First-principles data

Calculations on hexagonal Rh1 Ru1 Ta1 [P6<sub>3</sub>/mmc] with PBEsol+DMFT yield a largest persistent d-electron local moment in the paramagnet of 0.048 μ_B, a maximum short-time (τ = 0) d-shell moment of 1.477 μ_B and a quasiparticle mass enhancement of 1.126.
Calculations on AgAuCl4 [C2/c] (+2% biaxial strain in the (001) plane, other dimensions held) with r2SCAN+D3(BJ) yield a mean nearest-neighbour distance of 2.376 Å, a shortest Au nearest-neighbour distance of 2.308 Å and a maximum first-shell Au–neighbour separation r<sub>max</sub> of 2.311 Å.
Calculations on orthorhombic Hf1 La1 Ni2 [Amm2] with MACE-MPA-0 (machine-learned potential) yield a V/N of 20 Å³ per atom.
With r2SCAN, we obtain for monoclinic lithium orthotantalate [C2/m] (biaxial ε<sub>∥</sub> = +1%, (001) plane) a unit-cell parameter a of 9.920 Å, a cell length b of 3.071 Å, a unit-cell edge length c of 5.101 Å, a calculated density of 5.831 g cm⁻³, a mean nearest-neighbour distance of 1.983 Å and a shortest O nearest-neighbour distance of 1.936 Å.
With HSE06, we obtain for monoclinic Bi1 I1 S2 Zn1 [C2/m] an E<sub>f</sub> of -0.5 eV per atom.
Calculations on cubic Hf1 Zn3 [Pm-3m] with LDA yield a wavenumber of the lowest-lying optical phonon at the Brillouin zone centre (negative if imaginary) of 110.6 cm⁻¹.
Calculations on hexagonal In2 Mg6 Rh1 [P-62m] with SCAN yield an E<sub>f</sub> of -0.3 eV per atom.
With MACE-MPA-0 (machine-learned potential), we obtain for ZnO [F-43m] (+0.8% biaxial strain in the (110) plane) an energy relative to the unstrained structure of 1.028 meV/atom and a mean in-plane normal stress in the tension-positive convention of 1.657 GPa.